Simulation summary

## gas-phase ligand-exchange reaction HfHF₃ + SiH₄ → HfH₂F₂ + SiH₃F
ωB97X-D3(BJ) results
Hf-H distance (new bond, first product): 1.85 Å
MBO of the newly formed Hf–H bond in product 1: 0.97
q_Hirshfeld(Hf) in product 1: 0.87 e
Si–F internuclear separation for the new bond in the second-listed product: 1.61 Å
Si-F Mayer BO (bond formed, product 2): 1.06
partial atomic charge of silicon in the second product (Hirshfeld method): 0.43 e